| Crystal | Space group | Theory | Position of the strongest infrared absorption band [cm^-1] | Highest infrared intensity among the vibrational modes [km/mol] | Total infrared intensity [km/mol] | Highest polar longitudinal optical phonon frequency [cm^-1] |
|---|---|---|---|---|---|---|
| AuScGe | F-43m | DFT-r2SCAN | 228 | 180 | 204 | 234 |